Simulation summary

Formula	Symmetry	System	Method	Remark	E_vac − EF [eV]
cementite-type Cr3C(010) surface	-	9.9 Å film	r2SCAN	-	4.22
BaIr2B2	I4/mmm	(101) surface, 11.1 Å film	r2SCAN	-	4.26
YMn2Si2(100) surface	I4/mmm	5.8 Å film	HSE06	doubtful	3.98
BaGa3	-	(10-11) film, about 7 Å thick	PBEsol	-	3.47
Sc2HfGe2(100) surface	P4/mbm	3.6 Å film	r²SCAN+SOC	-	3.53
Sc5GaN6(010) surface	C2/m	4.7 Å film	r2SCAN	doubtful	3.36
AlP3	-	slab model of the (10-11) surface, about 10 Å thick, with Ge for the outermost Al	r2SCAN	-	4.38
IrTe5	-	(010) film, about 8 Å thick, with S for the outermost Te	PBEsol	-	5.13
MoPd2(100) surface	Cmcm	16.4 Å film	LDA	-	5.39
SnB2O3F2	P31m	2D form, 3 layers	mBEEF	doubtful	10.81
La3Pd3Ge(010) surface	Imm2	10.8 Å film	r2SCAN	-	3.18
La3GaO	P4/mmm	(110) surface, 10.7 Å film	LDA	-	3.05
chromium diarsenide(010) surface	Cmc21	5.7 Å film	rSCAN	doubtful: the cells may be in different spin or electronic states, so their differences needn't come from the stated change	5.12
MgNiSi	Pnma	(010) surface, 9.9 Å film	HSE12s	-	4.40
VMoAs4(010) surface	Cm	9.8 Å film	r2SCAN	-	4.66
TaRh3(0001) surface	P63/mmc	11.0 Å film	r2SCAN	-	4.89
Hf2TaNbO8	Cmm2	(100) surface, 10.2 Å film	PBEsol	doubtful: a label or description may not fit the structure that was computed	4.02
ZrCuGa(010) surface	Pnma	8.3 Å film	GAM	-	4.11
sodium hexachloropalladate	-	neutral Na_Pd defect in a sheet, 36-atom cell	PBEsol	-	7.54
CaLaPdAu(110) surface	F-43m	12.7 Å film	PBEsol	-	2.78
InNiSb(110) surface	F-43m	6.6 Å film	HSE06	-	4.64
Ca2Rh6B	Fm-3m	(111) surface, 14.0 Å film	LDA	-	4.23
aluminum	-	slab model of the (10-11) surface, about 11 Å thick	WC	-	3.91
eta-AuSn4(010) surface	Ccce	17.6 Å film	HSE06	-	4.09
TiAuAl(110) surface	I4mm	10.4 Å film	PBEsol	-	4.35
IrNiO4	-	slab model of the (001) surface, about 10 Å thick (on the ordered crystal's own axes)	LDA	doubtful	6.12
TaNb11(001) surface	Immm	14.8 Å film	HSE06	-	3.51
Sc2ZrAl6(10-10) surface	P6/mmm	13.3 Å film	r²SCAN+rVV10	-	4.38
Hf3MoRu2(110) surface	P4/mmm	11.4 Å film	r²SCAN+SOC	-	4.34
MgIrZn2(100) surface	I4/mmm	3.8 Å film	HSE06	doubtful	3.11
SrCa2Au3	P4/mmm	(101) surface, 10.3 Å film	MS-B86bl	-	2.86
Sc2Zr3Ni2(110) surface	C2/m	9.3 Å film	r²SCAN+rVV10	-	3.74